{"compound": "YSi3N5", "space_group": "P212121", "method": "DFT-r2SCAN", "remark": "signs depend on the cell's orientation", "piezoelectric charge coefficient d14 [pC/N]": 11.7, "piezoelectric charge coefficient d25 [pC/N]": 6.7, "piezoelectric charge coefficient d36 [pC/N]": 2.8}